Computed values

| formula | space group | functional | L* | a* coordinate in CIELAB color space | color parameter b* | C* (CIELAB color) |
|---|---|---|---|---|---|---|
| Ag₄Zn₃Ga₄ intermetallic | Pmmm | r2SCAN | 90 | 0.00 | -1 | 1 |
| HoPdGa₂ intermetallic | Cmcm | r2SCAN | 77 | -1 | 4 | 4 |
| MnNi₂Ir intermetallic | P4/mmm | r2SCAN | 84 | -2 | -1 | 2 |
| LiAcMgPt2 | I-4m2 | r2SCAN | 76 | 0.00 | 6 | 6 |
| YNiPd₂Ga₄ intermetallic | R3̄m | r2SCAN | 75 | 1 | 2 | 2 |
| La8Bi3SbTe4 | R-3m | r2SCAN+rVV10 | 63 | -1 | -4 | 4 |
| scandium aluminum tin nitride (Sc₄AlSnN₂) | P6̄m2 | r2SCAN | 75 | 1 | 4 | 4 |
| Au₅Al₂ intermetallic | C2/c | r2SCAN | 87 | 1 | 5 | 5 |
| thorium mercury carbide (Th₃HgC) | Pm3̄m | r2SCAN | 83 | -3 | 3 | 4 |
| TiNb7 | I4/mmm | r2SCAN | 77 | 2 | -3 | 3 |
| Hf₃CoBi intermetallic | P2₁/m | r2SCAN | 75 | 0.00 | 2 | 2 |
| ScMgNiRh intermetallic | F4̄3m | r2SCAN | 77 | 4 | 18 | 19 |